Computed values

[LAK ΔSCF on r2SCAN geometries] stack of ZrO2 (monoclinic, (010) orientation) between TiN(001) electrodes with its oxygen content raised by 5.5 atoms/nm², Zr atom (bonded to 6 O at 2.05 to 2.15 Å; 3.5 Å from the defect's centre; 3.4 Å into the monoclinic ZrO2(010) from the electrode's outer plane) at La on Zr's site (2.8 Å into the monoclinic ZrO2(010) from the electrode's outer plane) in a stack (remark: atoms' shifts narrowly missed their lab check; one small model of the interface; includes a wider rearrangement of the stack; a final state screened by an electron from the metal, up to 1 eV under the poorly screened one; the oxide's binding energies are probably too high): ΔE_B(Zr 3d) relative to ZrF4 vapor (solid referred to the Fermi level, vapor to the vacuum level) = -9.02 eV